DFT results

At the r2SCAN meta-GGA level, the Co-Sn compound Co3Sn4 in C2/m shows a volume of 18 Å³/atom.